DFT results

Compound  Symmetry  System  Functional  Result
Bi1 La1 O6 Sr1 Zn1  P21  -  r²SCAN  shear elastic modulus 51 GPa; modulus of elasticity in tension 136 GPa
AlVO4 (aluminum vanadium oxide)  C2/m  -  r²SCAN  mean atomic volume 10.6 Å3/atom
Fe2 Ni1 O8 P2  P21/c  -  r2SCAN+U  shear elastic modulus 47 GPa; modulus of elasticity in tension 122 GPa
ZnBe2O3 (zinc beryllium oxide)  Cmc21  -  r2SCAN, averaged at 300 K, over all directions  average effective mass of holes 1.98 m_0
MnSi2  I4/mmm  -  r²SCAN  shear elastic modulus 140 GPa; modulus of elasticity in tension 331 GPa
Bi8Te3 (bismuth telluride)  R-3m  -  r2SCAN+D4  K_0 32 GPa
Li2CaNi3O8  P4332  -  HSE06  computed E_g (direct) 2.95 eV
Ca4TiSn3O12 (calcium titanium tin oxide)  R3c  -  r²SCAN  D_calc 5.11 g/cm^3; decomposition energy (negative if stable) 34 meV/atom; cohesive energy of the solid 5.55 eV atom⁻¹
Tl6Cd2Br3Cl7  Pm  (100) surface  r2SCAN+rVV10  E_surf 0.27 J m⁻²
MnCu3As2  P4/nmm  -  r²SCAN  computed E_gap 0.00 eV
Ca1 Cs1 O10 Si4 Tl1  P-1  -  r2SCAN+rVV10  K_0 40 GPa
Al1 Ge1 Na1 Te4  I-4  -  r2SCAN+rVV10  shear elastic modulus 8 GPa; modulus of elasticity in tension 22 GPa